DFT results

## amorphous oxide of Ga and Zn in the atomic ratio 1:2, O atom (bonded to 2 Ga and 1 Zn; 2.85 Å from the defect) at interstitial H (charge -1; as H on metal; nearest metals Zn at 1.7 Å, Ga at 1.8 Å, Ga at 2.7 Å, Zn at 2.8 Å and Zn at 3.0 Å)
HSE06 on r2SCAN geometries results
remark: such values missed their lab check; a learned potential made the glass; usually not the lowest form at this charge; includes a lasting rearrangement of the glass
¹⁷O quadrupole coupling C_Q (eQV_zz/h): 6.12 MHz